DFT results

At the harmonic transition-state theory on r²SCAN+rVV10//rev-vdW-DF2 level, the elementary step SiHCl₃* → SiCl₃* + H* on NiSi₂(111) (Si termination) with CO pre-adsorbed at 7.8 per nm² (1.15 nm² surface supercell) (remark: the same calculation in rev-vdW-DF2 missed its lab check on clean surfaces' barriers; the layer has a lower arrangement that the search missed; counts from the reactant's rearranged layer; the top may be too high, as its layer is in a higher form than the reactant's; the layer is metastable; only an estimate, as no saddle converged; may be too fast, as any rise to the separated fragments isn't counted) shows a decadic logarithm of the reactive sticking coefficient at 300 °C in the absence of blocking by the layer of -15.1.

According to r²SCAN+rVV10, the etch step (*Ge)GeH2F + HF(g) + H2O(g) → *GeH + GeH2F2(g) + H2O(g) (HF breaking the last Ge-Ge back bond, with H2O as the proton's relay) on slab of Ge(111) whose top-layer atoms are each capped with one H (1.25 nm² supercell) has an outward dipole difference per cell, μ_final − μ_initial, between the surfaces after and before the step, with any gaseous product desorbed of 0.09 e Å.